{"formula": "AgAl2OCl5", "sg": "Pbca", "xc": "r2SCAN", "formation enthalpy [eV per atom]": -1.83}